GFN1-xTB (tight binding) predicts that Co3Si (space group P63/mmc, hexagonal) (uniaxial [1-100] strain of +3%) has a cell volume per atom of 10.6 Å³ per atom.